Computed values

| compound | case | method | remark | nuclear quadrupole coupling constant C_Q of ¹⁷O [MHz] |
|---|---|---|---|---|
| amorphous InGaZnO4 (cooled at 270 K/ps) | O atom (bonded to 1 Ga and 3 Zn at 1.83 to 2.24 Å), defect-free, quenched sample 3 | LAK on r²SCAN geometries | such values missed their lab check; a learned potential made the glass | -3.01 |